DFT results

At the rev-vdW-DF2 level, the reaction Mo(Cp)* + O* → Mo* + cyclo[CH(O)CHCHCHCH]* on Mo(111) (remark: this method puts whole depositions too far uphill) shows a ΔrE for separately adsorbed species of 1.90 eV.

At the B2GP-PLYP-D3(BJ)//ωB97X-D3(BJ) level, the gas-phase ion-pair formation e⁻ + SiMeBr2 → SiMeBr⁺ + Br⁻ + e⁻ (remark: not checked against measurements) shows a minimum energy thermochemically required for the reaction at 0 K of 7.82 eV.

According to transition-state theory on PBEsol with r²SCAN+rVV10's prefactor, an isolated Mo adatom on Ir(111) under 3% biaxial compressive strain (remark: not checked against measurements) has a per-path rate constant for hopping in the lowest-barrier direction at 25 °C of 49000 s⁻¹, a per-path rate constant for hopping in the lowest-barrier direction at 100 °C of 1.9e+06 s⁻¹, a per-path rate constant for hopping in the lowest-barrier direction at 250 °C of 1.2e+08 s⁻¹ and a per-path rate constant for hopping in the lowest-barrier direction at 400 °C of 1.2e+09 s⁻¹.

At the PBE0-D3(BJ) level, the gas-phase reaction WMe6 → WMe5 + Me shows an enthalpy of bond dissociation at 298 K of 146.8 kJ/mol and a ΔrS(298 K, 1 bar) of 193 J/(mol K).

According to harmonic transition-state theory on RPBE//rev-vdW-DF2, the reaction CHC* → CH* + C* on Co/Si-terminated CoSi(100) precovered with 12.8 Si per nm² (1.17 nm² cell) (remark: the surface itself rearranges; the barrier may be too high, as the path starts above the reactants' lowest state; the products may have a lower form, or attract) has a log10 of the site-normalized backward rate constant in s⁻¹ at unit coverages, 300 °C of 5.3.

According to DFT (PBEsol), the band of the symmetric Si-H stretch of SiH3 bonded to Ge (one mode per cell) at the reacting site after the step SiH3CH3(g) → SiH3* + CH3* (at the two atoms of one dimer (bare Ge and bare Ge)) on otherwise H-covered Si(001)-2×1 (2.4 nm² cell) (remark: the product may have lower forms) has a harmonic frequency of 2129 1/cm.

At the r²SCAN+rVV10 level, the reaction N-H* + Ru(EtCp)(dmpd) → N-Ru(EtCp)* + Hdmpd (Ru(EtCp)(dmpd) = (2,4-dimethylpentadienyl)(ethylcyclopentadienyl)ruthenium) on AlN(0001) surface terminated by NH2 on three quarters of the top Al and by NH3 on the remaining quarter (1.00 nm² surface unit cell) (remark: not checked against measurements; the gaseous product is hardly bound there; the polar slab has an unscreened field) shows a reaction energy before product desorption, relative to the separated reactants of 1.56 eV.

According to rev-vdW-DF2, the reaction Ta((CH3)3CNH2)(NH)* → Ta(NH)* + (CH3)3CNH2* on N-terminated ε-TaN(10-11) (remark: this method missed its lab check; the barrier may be far too high, as the path may not begin at the reactant's lowest pose) has a reaction barrier measured from the adsorbed reactant of 1.40 eV.